[r2SCAN on r2SCAN+rVV10 geometries] compacted amorphous SiO2, one Xe atom, at the bottleneck of one simulation cell, within a ring of 8 Si and 8 O, centered 1.76 Å from the nearest atom of the unperturbed glass, shortest contact Xe···O 2.69 Å (remark: not checked against measurements; the glass is a bond-switching model): barrier to permeation (highest point of the easiest path through the glass, relative to the free gas) = 3.59 eV, barrier to diffusion (highest point of the easiest path through the glass, relative to the lowest site) = 3.19 eV
[rev-vdW-DF2 on r2SCAN+rVV10 geometries] a-Si2N2O, one H2 molecule, at one cell's limiting aperture, a ring window of 7 Si, 5 N and 2 O atoms, centered 1.96 Å from the closest atom of the undeformed glass, nearest contact H–O 1.99 Å (remark: not checked against measurements; a learned potential made the glass): barrier to permeation (highest point of the easiest path through the glass, relative to the free gas) = 1.19 eV, barrier to diffusion (highest point of the easiest path through the glass, relative to the lowest site) = 1.10 eV
[rev-vdW-DF2 on r2SCAN+rVV10 geometries] hydrogenated amorphous silicon carbonitride (SiCN:H) with 21% H (modelled as Si46N32C26H28), one Ar atom (remark: not checked against measurements; the glass is a bond-switching model): barrier to permeation (highest point of the easiest path through the glass, relative to the free gas, median over 5 cells) = 2.79 eV, barrier to diffusion (highest point of the easiest path through the glass, relative to the lowest site, median over 5 cells) = 2.60 eV
[rev-vdW-DF2 on r2SCAN+rVV10 geometries] hydrogenated amorphous silicon nitride (SiN:H) with 20% H (modelled as Si44N62H26), one H2O molecule, at one cell's bottleneck, centred 0.76 Å from the nearest atom of the undisturbed glass, closest contact H to H 1.76 Å (remark: not checked against measurements; the glass is a bond-switching model; for the intact gas, which may also react with the glass; the gas reacts beyond the saddle): barrier to permeation (highest point of the easiest path through the glass, relative to the free gas) = 2.74 eV, barrier to diffusion (highest point of the easiest path through the glass, relative to the lowest site) = 3.60 eV
[r2SCAN on r2SCAN+rVV10 geometries] hydrogenated amorphous carbon (a-C:H) with 36% H (modelled as C96H54), one H2 molecule (remark: the same calculation in r2SCAN+rVV10 missed its lab check on average over such films; the glass is a bond-switching model): barrier to permeation (highest point of the easiest path through the glass, relative to the free gas, median over 5 cells) = 0.72 eV, barrier to diffusion (highest point of the easiest path through the glass, relative to the lowest site, median over 5 cells) = 0.76 eV
[r2SCAN+rVV10] H-free amorphous silicon oxycarbide with 9 at.% C (Si42C10O64 model), one Xe atom, at one cell's limiting aperture, a ring window of 6 Si, 1 C and 5 O atoms, centered 1.78 Å from the closest atom of the undeformed glass, nearest contact Xe–O 2.57 Å (remark: not checked against measurements; the glass is a bond-switching model): barrier to permeation (highest point of the easiest path through the glass, relative to the free gas) = 5.79 eV, barrier to diffusion (highest point of the easiest path through the glass, relative to the lowest site) = 6.22 eV, zero-point correction to the barrier to permeation = 0.02 eV
[r2SCAN on r2SCAN+rVV10 geometries] methyl-terminated OSG (SiCOH) with Me/Si ≈ 0.67 (Si27C18O45H54 cell), one Ar atom, at one supercell's bottleneck, with a closest Ar–H contact of 2.46 Å and its centre 1.77 Å from the nearest atom of the empty host (remark: not checked against measurements; the glass is a bond-switching model; what the saddle joins is unconfirmed; the top is approximate, as no saddle converged): barrier to permeation (highest point of the easiest path through the glass, relative to the free gas) = 0.34 eV, barrier to diffusion (highest point of the easiest path through the glass, relative to the lowest site) = 0.36 eV
[r2SCAN on r2SCAN+rVV10 geometries] BPSG oxide with atomic ratios B/Si = 3/14 and P/Si = 2/14 (simulation cell Si28B6P4O75), one H2 molecule, bottleneck ring of one model cell (7 Si, 1 B, 3 P, 11 O), center-to-nearest-atom distance 2.42 Å in the undisturbed glass, minimum contact distance 2.25 Å (H···O) (remark: not checked against measurements; the glass is a bond-switching model): barrier to permeation (highest point of the easiest path through the glass, relative to the free gas) = 0.21 eV, barrier to diffusion (highest point of the easiest path through the glass, relative to the lowest site) = 0.28 eV
[PBE0-D3(BJ) on r2SCAN+rVV10 geometries] a-AlN, one He atom, bottleneck site of one supercell, within a ring formed by 4 Al and 4 N atoms, centred 1.69 Å from the closest atom of the undistorted network, shortest contact He···Al = 1.80 Å (remark: not checked against measurements; a learned potential made the glass; bonds of the glass change; counted from a lower form of the glass): barrier to permeation (highest point of the easiest path through the glass, relative to the free gas) = 2.32 eV, barrier to diffusion (highest point of the easiest path through the glass, relative to the lowest site) = 1.82 eV
[r2SCAN on r2SCAN+rVV10 geometries] a-SiO_x with x = 1.5 (simulation cell: Si44O66), one H2O molecule, at the bottleneck of one simulation cell, within a ring of 8 Si and 6 O, centered 2.11 Å from the nearest atom of the unperturbed glass, shortest contact H···O 1.64 Å (remark: not checked against measurements; the glass is a bond-switching model): barrier to permeation (highest point of the easiest path through the glass, relative to the free gas) = 0.65 eV, barrier to diffusion (highest point of the easiest path through the glass, relative to the lowest site) = 1.11 eV
[r2SCAN+rVV10] Si32P4O74 supercell representing PSG with Si/P = 8, one CH4 molecule, at one cell's limiting aperture, a ring window of 9 Si, 1 P and 10 O atoms, centered 2.12 Å from the closest atom of the undeformed glass, nearest contact H–O 2.07 Å (remark: not checked against measurements; the glass is a bond-switching model): barrier to permeation (highest point of the easiest path through the glass, relative to the free gas) = 1.27 eV, barrier to diffusion (highest point of the easiest path through the glass, relative to the lowest site) = 1.64 eV, zero-point correction to the barrier to permeation = 0.14 eV
[r2SCAN on r2SCAN+rVV10 geometries] organosilicate glass (SiCOH) with CH2 as a quarter of its bridges (modelled as Si32C16O48H32), one HCl molecule, at one cell's bottleneck, centred 1.45 Å from the nearest atom of the undisturbed glass, closest contact H to O 1.93 Å (remark: not checked against measurements; the glass is a bond-switching model; what the saddle joins is unconfirmed; a lower path may be missing; the top is approximate, as no saddle converged): barrier to permeation (highest point of the easiest path through the glass, relative to the free gas) = 0.73 eV, barrier to diffusion (highest point of the easiest path through the glass, relative to the lowest site) = 1.05 eV
[r2SCAN+rVV10] a-Si3N4, one Ar atom (remark: not checked against measurements; a learned potential made the glass; in some cells a lower path may be missing, or the gas only turns or shifts at the saddle, or counted from a lower form of the glass): barrier to permeation (highest point of the easiest path through the glass, relative to the free gas, median over 5 cells) = 7.23 eV, barrier to permeation with zero-point energy (highest point of the easiest path through the glass, relative to the free gas, median over 5 cells) = 7.27 eV, barrier to diffusion (highest point of the easiest path through the glass, relative to the lowest site, median over 5 cells) = 6.11 eV, barrier to diffusion with zero-point energy (highest point of the easiest path through the glass, relative to the lowest site, median over 5 cells) = 6.11 eV
[rev-vdW-DF2 on r2SCAN+rVV10 geometries] fluorine-doped silicate glass (SiOF) with 7 at% F (Si36F8O68 supercell), one HCl molecule, at the bottleneck of one simulation cell, within a ring of 7 Si and 7 O, centered 2.02 Å from the nearest atom of the unperturbed glass, shortest contact H···O 1.80 Å (remark: not checked against measurements; the glass is a bond-switching model): barrier to permeation (highest point of the easiest path through the glass, relative to the free gas) = 0.85 eV, barrier to diffusion (highest point of the easiest path through the glass, relative to the lowest site) = 1.29 eV
[r2SCAN on r2SCAN+rVV10 geometries] a-Si4O5N2, one N2 molecule (remark: not checked against measurements; a learned potential made the glass): barrier to permeation (highest point of the easiest path through the glass, relative to the free gas, median over 5 cells) = 2.02 eV, barrier to diffusion (highest point of the easiest path through the glass, relative to the lowest site, median over 5 cells) = 2.05 eV
[PBE0-D3(BJ) on r2SCAN+rVV10 geometries] a-SiO2 with OH:Si = 1:6 (Si36O75H6 cell), one Kr atom, at the bottleneck of one simulation cell, within a ring of 9 Si and 9 O, centered 2.09 Å from the nearest atom of the unperturbed glass, shortest contact Kr···O 2.74 Å (remark: not checked against measurements; the glass is a bond-switching model): barrier to permeation (highest point of the easiest path through the glass, relative to the free gas) = 1.88 eV, barrier to diffusion (highest point of the easiest path through the glass, relative to the lowest site) = 2.06 eV
[PBE0-D3(BJ) on r2SCAN+rVV10 geometries] a-Al2O3, one He atom, bottleneck site of one supercell, within a ring formed by 5 Al and 5 O atoms, centred 1.76 Å from the closest atom of the undistorted network, shortest contact He···Al = 1.86 Å (remark: not checked against measurements; a learned potential made the glass): barrier to permeation (highest point of the easiest path through the glass, relative to the free gas) = 1.33 eV, barrier to diffusion (highest point of the easiest path through the glass, relative to the lowest site) = 1.24 eV
[r2SCAN+rVV10] a-SiOCN containing 11 at.% H (Si40O40N18C10H14 cell), one Ar atom, at the bottleneck of one simulation cell, in a ring of 8 Si, 1 C, 2 N and 5 O atoms, centered 2.12 Å from the nearest atom of the unperturbed glass, shortest contact Ar–H 2.34 Å (remark: not checked against measurements; the glass is a bond-switching model): barrier to permeation (highest point of the easiest path through the glass, relative to the free gas) = 0.48 eV, barrier to diffusion (highest point of the easiest path through the glass, relative to the lowest site) = 0.74 eV, zero-point correction to the barrier to permeation = 0.02 eV
[PBE0-D3(BJ) on r2SCAN+rVV10 geometries] a-HfSiO4, one H2 molecule, at one cell's limiting aperture, a ring window of 2 Hf, 4 Si and 6 O atoms, centered 1.89 Å from the closest atom of the undeformed glass, nearest contact H–O 2.26 Å (remark: not checked against measurements; a learned potential made the glass): barrier to permeation (highest point of the easiest path through the glass, relative to the free gas) = 0.69 eV, barrier to diffusion (highest point of the easiest path through the glass, relative to the lowest site) = 0.80 eV
[r2SCAN on r2SCAN+rVV10 geometries] hydrogenated amorphous silicon, with 10% H (modelled as H12Si108), one CH4 molecule (remark: not checked against measurements; a learned potential made the glass; in some cells a lower path may be missing, or what the saddle joins is unconfirmed, or the barrier is only a lower bound for its path, or one of the path's saddles is unconfirmed, so the barrier may be too low): barrier to permeation (highest point of the easiest path through the glass, relative to the free gas, median over 5 cells) = 5.15 eV, barrier to diffusion (highest point of the easiest path through the glass, relative to the lowest site, median over 5 cells) = 5.17 eV
[PBE0-D3(BJ) on r2SCAN+rVV10 geometries] a-Al2SiO5, one He atom, at one cell's limiting aperture, a ring window of 3 Al, 3 Si and 6 O atoms, centered 1.84 Å from the closest atom of the undeformed glass, nearest contact He–O 2.15 Å (remark: not checked against measurements; a learned potential made the glass): barrier to permeation (highest point of the easiest path through the glass, relative to the free gas) = 0.83 eV, barrier to diffusion (highest point of the easiest path through the glass, relative to the lowest site) = 0.88 eV